First-principles data

* chalcopyrite copper gallium diselenide in I-42d: HSE06 + SOC n_i(900 K) 6.6e+15 cm^-3
* ruarsite (RuAsS) in P21/c: r2SCAN + SOC (remark: The undoped crystal's own electrons and holes change the coefficient by 10 μV/K or more up to 10¹⁹ per cm³ at 900 K, and the second set's often at heavier doping and lower temperature too. Those values hang on the gap, and on giving electrons and holes the same relaxation time. r2SCAN usually makes a gap too narrow. HSE06 gives these bands a gap of 1.51 eV) n_i(600 K) 2.1e+16 cm^-3, n_i(900 K) 1.3e+18 cm^-3
* CuBS2 in P2_1: r2SCAN + SOC (remark: The undoped crystal's own electrons and holes change the coefficient by 10 μV/K or more up to 10¹⁸ per cm³ at 900 K, and the second set's often at heavier doping and lower temperature too. Those values hang on the gap, and on giving electrons and holes the same relaxation time. r2SCAN usually makes a gap too narrow. HSE06 gives these bands a gap of 1.96 eV) n_i(600 K) 4.4e+15 cm^-3, n_i(900 K) 3.9e+17 cm^-3
* In2S in P31m: HSE06 + SOC n_i(300 K) 1.2e+20 cm^-3, n_i(600 K) 1.7e+20 cm^-3, n_i(900 K) 2.4e+20 cm^-3
* PtSeO3 in P21/m: r2SCAN + SOC n_i(900 K) 5.4e+15 cm^-3
* PbSe in Cmcm: HSE06 + SOC n_i(600 K) 9.2e+15 cm^-3, n_i(900 K) 3.9e+17 cm^-3
* CuGeIrS4 in Imma: HSE06 + SOC n_i(900 K) 2.7e+16 cm^-3
* Sn2PtFeNb2 in I-42d: HSE06 + SOC n_i(600 K) 5e+15 cm^-3, n_i(900 K) 3.4e+17 cm^-3
* half-Heusler SnIrNb: r2SCAN + SOC (remark: The undoped crystal's own electrons and holes change the coefficient by 10 μV/K or more up to 10¹⁸ per cm³ at 600 K and up to 10¹⁹ at 900 K, and the second set's often at heavier doping and lower temperature too. Those values, of which some even have their sign reversed, hang on the gap, and on giving electrons and holes the same relaxation time. HSE06 gives these bands a gap of 1.24 eV) n_i(600 K) 4.4e+16 cm^-3, n_i(900 K) 1.3e+18 cm^-3
* CuMo2SbO8 in C2/c: HSE06 + SOC n_i(900 K) 1.6e+17 cm^-3
* BaSnS3 in Pnma: HSE06 + SOC n_i(900 K) 6.8e+15 cm^-3
* half-Heusler yttrium palladium bismuthide: r2SCAN + SOC (remark: The undoped crystal's own electrons and holes change the coefficient by 10 μV/K or more up to 10¹⁹ per cm³ at 300 K, up to 10²⁰ at 600 K and up to 10²⁰ at 900 K, and the second set's often at heavier doping and lower temperature too. Those values, of which some even have their sign reversed, hang on the gap, and on giving electrons and holes the same relaxation time. HSE06 gives these bands a gap of 0.12 eV) n_i(300 K) 6.7e+18 cm^-3, n_i(600 K) 3e+19 cm^-3, n_i(900 K) 6.5e+19 cm^-3
* HfGeTe in P4/nmm: HSE06 + SOC n_i(300 K) 7e+20 cm^-3, n_i(600 K) 7.3e+20 cm^-3, n_i(900 K) 7.7e+20 cm^-3
* Ba3P4 in Fdd2: HSE06 + SOC n_i(600 K) 2.1e+15 cm^-3, n_i(900 K) 1.8e+17 cm^-3
* Sn3PbTe4 in Pm-3m: r2SCAN + SOC (remark: The undoped crystal's own electrons and holes change the coefficient by 10 μV/K or more up to 10¹⁹ per cm³ at 300 K, up to 10¹⁹ at 600 K and up to 10²⁰ at 900 K, and the second set's often at heavier doping and lower temperature too. Those values hang on the overlap, and on giving electrons and holes the same relaxation time. r2SCAN can close a real gap. HSE06 gives these bands no gap) n_i(300 K) 5.8e+18 cm^-3, n_i(600 K) 1.4e+19 cm^-3, n_i(900 K) 3.1e+19 cm^-3
* LaBiO2Te in I4mm: HSE06 + SOC n_i(600 K) 4.7e+15 cm^-3, n_i(900 K) 2.7e+17 cm^-3
* ordered ZnSn0.5Ge0.5As2 in I-4: r2SCAN + SOC (remark: The undoped crystal's own electrons and holes change the coefficient by 10 μV/K or more up to 10¹⁸ per cm³ at 600 K and up to 10¹⁹ at 900 K, and the second set's often at heavier doping and lower temperature too. Those values, of which some even have their sign reversed, hang on the gap, and on giving electrons and holes the same relaxation time. r2SCAN usually makes a gap too narrow. HSE06 gives these bands a gap of 0.82 eV) n_i(300 K) 9.1e+14 cm^-3, n_i(600 K) 1.2e+17 cm^-3, n_i(900 K) 1e+18 cm^-3
* calcium pyroantimonate (Ca2Sb2O7) in Fd-3m: HSE06 + SOC n_i(900 K) 2.2e+16 cm^-3
* Ca6Si2O in Fm-3m: r2SCAN + SOC (remark: The undoped crystal's own electrons and holes change the coefficient by 10 μV/K or more up to 10¹⁹ per cm³ at 600 K and up to 10²⁰ at 900 K, and the second set's often at heavier doping and lower temperature too. Those values, of which some even have their sign reversed, hang on the gap, and on giving electrons and holes the same relaxation time. r2SCAN usually makes a gap too narrow. HSE06 gives these bands a gap of 0.73 eV) n_i(300 K) 7.9e+15 cm^-3, n_i(600 K) 2e+18 cm^-3, n_i(900 K) 1.6e+19 cm^-3
* CrVO4-type thallium(III) phosphate: r2SCAN + SOC n_i(900 K) 1.1e+16 cm^-3
* ZnGa4As4S in R3m: HSE06 + SOC n_i(900 K) 3.4e+15 cm^-3
* CrAg3O4Cl in P4/nmm: r2SCAN + SOC (remark: The undoped crystal's own electrons and holes change the coefficient by 10 μV/K or more up to 10¹⁸ per cm³ at 900 K, and the second set's often at heavier doping and lower temperature too. Those values hang on the gap, and on giving electrons and holes the same relaxation time. r2SCAN usually makes a gap too narrow. HSE06 gives these bands a gap of 2.25 eV) n_i(900 K) 1.9e+17 cm^-3
* orthorhombic dicalcium stannide: r2SCAN + SOC (remark: The undoped crystal's own electrons and holes change the coefficient by 10 μV/K or more up to 10¹⁹ per cm³ at 600 K and up to 10²⁰ at 900 K, and the second set's often at heavier doping and lower temperature too. Those values, of which some even have their sign reversed, hang on the gap, and on giving electrons and holes the same relaxation time. r2SCAN usually makes a gap too narrow. HSE06 gives these bands a gap of 0.37 eV) n_i(300 K) 2.9e+16 cm^-3, n_i(600 K) 2e+18 cm^-3, n_i(900 K) 1.2e+19 cm^-3
* CuAu-ordered copper aluminum diselenide: r2SCAN + SOC n_i(900 K) 3.6e+15 cm^-3
* C10H8AgClN2 in C2/c: r2SCAN + SOC n_i(900 K) 6.4e+16 cm^-3
* half-Heusler PtErSb: r2SCAN + SOC (remark: The undoped crystal's own electrons and holes change the coefficient by 10 μV/K or more up to 10¹⁸ per cm³ at 300 K, up to 10¹⁹ at 600 K and up to 10¹⁹ at 900 K, and the second set's often at heavier doping and lower temperature too. Those values hang on the gap, and on giving electrons and holes the same relaxation time. In the DFT code and without spin-orbit coupling, HSE06 gives these bands a gap of 0.67 eV) n_i(300 K) 8.9e+16 cm^-3, n_i(600 K) 1.2e+18 cm^-3, n_i(900 K) 7.3e+18 cm^-3
* HgZnTe2 in Pmn21: HSE06 + SOC n_i(600 K) 5.2e+15 cm^-3, n_i(900 K) 1.2e+17 cm^-3
* SrAlGeF in P4/nmm: r2SCAN + SOC (remark: The undoped crystal's own electrons and holes change the coefficient by 10 μV/K or more up to 10²⁰ per cm³ at 300 K, up to 10²⁰ at 600 K and up to 10²¹ at 900 K, and the second set's often at heavier doping and lower temperature too. Those values hang on the overlap, and on giving electrons and holes the same relaxation time. r2SCAN can close a real gap. HSE06 gives these bands no gap) n_i(300 K) 6.5e+19 cm^-3, n_i(600 K) 1.1e+20 cm^-3, n_i(900 K) 1.6e+20 cm^-3
* CaTiN2 in Pmmn: HSE06 + SOC n_i(900 K) 7.3e+14 cm^-3
* AgYBaSe3 in Cmcm: HSE06 + SOC n_i(900 K) 2.6e+14 cm^-3
* ZnCu2GeSe2S2 in Fmm2: r2SCAN + SOC (remark: The undoped crystal's own electrons and holes change the coefficient by 10 μV/K or more up to 10¹⁸ per cm³ at 600 K and up to 10¹⁹ at 900 K, and the second set's often at heavier doping and lower temperature too. Those values, of which some even have their sign reversed, hang on the gap, and on giving electrons and holes the same relaxation time. r2SCAN usually makes a gap too narrow. HSE06 gives these bands a gap of 1.13 eV) n_i(300 K) 2.2e+15 cm^-3, n_i(600 K) 4.6e+17 cm^-3, n_i(900 K) 4.6e+18 cm^-3
* ScH3 in Fm-3m: HSE06 + SOC n_i(300 K) 1.5e+21 cm^-3, n_i(600 K) 1.6e+21 cm^-3, n_i(900 K) 1.6e+21 cm^-3